Calculated properties

With r2SCAN meta-GGA, we obtain for CaTi$_{11}$B$_{24}$ in R-3m, rhombohedral a ΔH$_f$ of -1.00 eV atom⁻¹.

With r2SCAN meta-GGA, we obtain for Gd$_3$Pt$_4$Zn$_4$ in Immm, orthorhombic a ΔH$_f$ of -0.94 eV atom⁻¹.

Calculations on Ruddlesden–Popper Sr$_3$Ti$_2$O$_7$ (nonmagnetic calculation) with r2SCAN meta-GGA yield a ΔH$_f$ of -3.40 eV atom⁻¹.

Calculations on Sc$_6$Ni$_2$Pd in Immm, orthorhombic with r2SCAN meta-GGA yield a ΔH$_f$ of -0.43 eV atom⁻¹.

With r2SCAN+rVV10, we obtain for Sr2Sc2O5 in C2/m a ΔH$_f$ of -3.47 eV atom⁻¹.

Calculations on Pt$_{15}$OsSe$_{16}$ in Fmm2, orthorhombic with r2SCAN meta-GGA yield a ΔH$_f$ of -0.29 eV atom⁻¹.

With r2SCANh, we obtain for Cd$_7$PbSi$_8$As$_4$P$_{12}$ in P1, triclinic a ΔH$_f$ of -0.22 eV atom⁻¹.

With r2SCANh, we obtain for half-Heusler LaPdBi a ΔH$_f$ of -1.20 eV atom⁻¹.